Computed values

Compound, Symmetry, System, Theory, Remark, Result
low-cristobalite SiO2(101) carrying 4.9 single silanol (≡Si–OH) sites per nm², -, "etch step (*O)SiF2(CH3) + HF(g) + H2O(g) → *OH + H2O(g) + SiF3(CH3)(g) (HF breaking the last Si-O back bond, with H2O as the proton's relay), in-plane cell area of 1.63 nm²", HSE06-D3(BJ)//r²SCAN+rVV10, r2SCAN+rVV10 missed its lab check on barriers, "reaction barrier measured from the adsorbed initial state 1.03 eV; E_TS (relative to separated reactants) -0.34 eV; reverse activation energy relative to the adsorbed products 0.63 eV; overall reaction barrier, taken as the greatest climb from any state to a later one on the energy profile including desorption 1.44 eV"
reaction Ru(dmbd)(CO)3(g) + 2 CH3CH2OH(g) → Ru(s) + 2 CH3CHO(g) + 2 CH3CCH(g) + 3 HCHO(g), -, "dmbd: 2,3-dimethylbutadiene", CCSD(T) with measured sublimation enthalpies, -, enthalpy of reaction at 298 K 6.80 eV
a-GaZnO (Ga:Zn = 5:1), -, "Zn atom (bonded to 4 O; 3.19 Å from the defect) at interstitial H (charge -1; as a hydroxyl; nearest metals Ga at 2.5 Å, Ga at 2.8 Å, Ga at 2.8 Å, Ga at 2.8 Å and Zn at 3.2 Å)", LAK on r²SCAN geometries, such values missed their lab check; a learned potential made the glass; metals trap two of the electrons, ⁶⁷Zn quadrupole coupling C_Q (eQV_zz/h) 14.3 MHz
adsorbed SiHI2 on the Si-terminated (111) surface of C54-phase TiSi2 at a C6H6 precoverage of 1.7 nm⁻², -, A = 1.82 nm², optB88-vdW//rev-vdW-DF2, the same calculation in rev-vdW-DF2 missed its lab check on clean surfaces; the clean surface's cell may differ in width, coverage-induced change in adsorption energy from the clean surface (positive if weaker) -0.35 eV
a-GaZnO (Ga:Zn = 1:1), -, "O atom (neighbours Ga at 1.83 Å (which has 4 O), Ga at 1.92 Å (5 O), Zn at 1.93 Å (5 O)), undefected host, quenched structure no. 1, broadening width 1 eV, energies corrected to reproduce the experimental peak in ZnO", r²SCAN with half a core hole, such values missed their lab check; a learned potential made the glass, X-ray absorption onset E_onset at the O K edge (0.25 Mb criterion) 532.64 eV; absorption-weighted mean photon energy ⟨E⟩ at the O K edge from 528 to 548 eV 539.35 eV; energy of the 1st of 4 peaks in the oxygen K-edge X-ray absorption spectrum 535.1 eV; O K-edge photoabsorption peak location (no. 2 of 4) 537.0 eV; O K-edge absorption peak energy (3rd of 4 peaks) 539.5 eV; O K-edge XANES peak energy (peak 4 of 4) 543.8 eV
Si vacancy with 3 N in place of 3 C beside it near the interface of nitrided SiO2 on the polar faces of 4H-SiC, -, "3.2 Å inside 4H-SiC at interface 1 with nitrided SiO2 (Si face, (0001))", HSE06, one site in one model, integrated spin density in charge state +1 0.00 μ_B
adsorbed Ni atom on suspended monolayer WS2 (2H phase) under 2% biaxial compression, -, -, dielectric-dependent range-separated hybrid r²SCAN, a charge is only barely stable; such values missed their lab check, charge-state transition level (-1/0) referenced to the VBM 3.01 eV; charge-state transition level (-1/0) under the CBM 0.12 eV; defect level ε(0/-1) with respect to the vacuum level -3.35 eV
a-InGaZnO (In:Ga:Zn = 3:2:1), -, "O atom (bonded to 1 In and 2 Ga; 2.90 Å from the defect) at an O vacancy (charge +2; the missing O was bonded to 1 In and 2 Ga; nearest metals Ga at 1.7 Å, In at 2.3 Å, Ga at 2.9 Å, Ga at 3.0 Å and In at 3.5 Å)", r2SCAN, "not checked against measurements; a learned potential made the glass; without the cell's charged background, about 0.2 eV higher per unit of positive charge; with the core hole its sign may differ", "O 1s binding energy shift in the initial-state approximation, relative to the O mean in the pristine film 0.05 eV; O 1s BE shift (initial state only, same atom, defective minus pristine) -0.21 eV"
nitrogen on the oxygen site near the interface of a-HfO2 on a-InGaZn4O7, -, "site with 3 Hf and 1 Zn neighbors in amorphous HfO2, 2.8 Å away from interface 2", HSE06, one site in one model; a metastable level; includes a wider rearrangement of the stack; not converged with the cell's size; this method missed its lab check, "trap energy E_T − E_V for the +5/+4 transition, with respect to the a-InGaZn4O7 valence band 1.91 eV; E_C − E_t (+5/+4, a-InGaZn4O7) 0.56 eV; trap energy E_T − E_V for the +5/+4 transition, with respect to the a-HfO2 valence band 1.85 eV; E_C − E_t (+5/+4, a-HfO2) 3.71 eV; trap energy E_T − E_V for the +4/+3 transition, with respect to the a-InGaZn4O7 valence band 2.17 eV; E_C − E_t (+4/+3, a-InGaZn4O7) 0.31 eV"
4H-SiC, P63mc, "Al on Si's site next to Mg on Si's site, 4H polytype, charge 0, spin 3/2, on the hexagonal site of Si and the quasi-cubic site of Si, about Cs symmetry, nucleus: C with 3 Si at 1.86 Å and 1 Mg at 2.13 Å, 3.42 Å from the atom with the most spin, mean of 2 alike", r²SCAN on HSE06 geometries, in a test radical the isotropic part was over 25% off the all-electron value, isotropic ¹³C hyperfine coupling constant 19.9 MHz; ¹³C anisotropic hyperfine parameter b (A∥ = a + 2b) 12.6 MHz
wurtzite ZnO(10-10) bearing 11.9 F per nm² after fluorination, -, "surface Zn atom (bonded to 3 O, and to Cl of the adsorbate; 2.6 Å below the adsorbate-free surface's top heavy atom) beside reacted TiCl4 (split into Cl3Ti (on F, O and Zn) and Cl (on Zn)), surface coverage 0.75 nm⁻²", HSE06 ΔSCF on r²SCAN+rVV10 geometries, "its lab check passed, but had no case like this; the surface is metastable, as it has a lower form; its calibration, in a metal, may not carry over; other products may be lower", "Zn 2p3/2 core-level binding energy (CLBE, from the surface's pre-adsorption vacuum level, aligned to one measured peak) 1028.37 eV"
ZnInGaO4, R3m, "Er at the Ga position, ordered structure, neutral charge state, defect concentration 1×10²⁰ cm⁻³", HSE06 (partly with r²SCAN force constants) + T-matrix and Boltzmann transport, "the same calculation in r2SCAN missed its lab check; the real, disordered material conducts heat much less well", mode-averaged phonon scattering rate at 1 THz due solely to defect-induced mass disorder 0.20 ns⁻¹; mode-averaged phonon scattering rate at 1.5 THz due solely to defect-induced mass disorder 1.3 ns⁻¹
gaseous LaCp2Br⁺, -, "doublet, cation of: bromobis(cyclopentadienyl)lanthanum", ωB97X-D3(BJ), -, Hirshfeld charge q(La) 0.77 e; least positive Hirshfeld charge on one cyclopentadienyl ligand 0.00 e; most positive Hirshfeld charge on one cyclopentadienyl ligand 0.44 e; Hirshfeld charge q(Br) -0.21 e; spin population (Hirshfeld) of the lanthanum atom 0.04; lowest Hirshfeld spin population on one cyclopentadienyl ligand 0.01
C, P6_3/mmc, "decohesion between adjacent (11-20) planes, graphitic phase, cleaved between atomic planes spaced 1.23 Å apart", r²SCAN+rVV10, -, cohesive stress at a rigid separation of 0.15 Å 74.1 GPa; cohesive stress at a rigid separation of 0.3 Å 106.9 GPa; cohesive stress at a rigid separation of 0.45 Å 117.2 GPa; cohesive stress at a rigid separation of 0.5 Å 117.7 GPa; cohesive stress at a rigid separation of 0.6 Å 115.6 GPa; cohesive stress at a rigid separation of 0.8 Å 104.3 GPa
Ga substituting for Si near the Si3N4/Al0.25Ga0.75N interfaces on both polar faces, -, "5.0 Å into the amorphous Si3N4 from interface 2, the N face, (000-1), of Al0.25Ga0.75N against Si3N4, at a site bonded to 4 N", HISS, one site in one model; shallow levels aren't counted, most stable defect charge state with the Fermi energy at the valence-band maximum of Al0.25Ga0.75N 0.00 e; stable charge state for the Fermi level at the Al0.25Ga0.75N conduction band minimum -1 e
amorphous In-Ga oxide (In:Ga = 1:1), -, "O atom (bonded to 2 In and 2 Ga; to 1 In and 2 Ga without the defect; 3.18 Å from the defect) at an O vacancy (charge 0; the missing O was bonded to 3 In and 1 Ga; nearest metals Ga at 1.6 Å, In at 2.1 Å, In at 2.6 Å, In at 2.6 Å and Ga at 3.6 Å)", r2SCAN, such values missed their lab check; a learned potential made the glass, ¹⁷O quadrupole coupling constant (C_Q) -4.31 MHz; asymmetry parameter η of the electric field gradient tensor 0.67